| Compound | Symmetry | System | Functional | Calculated bandgap [eV] |
|---|---|---|---|---|
| BeCd$_{2}$SSe$_{2}$ | Imm2 | (010)-oriented surface, d$_{slab}$ = 18.4 Å | HSE06@PBE | 2.05 |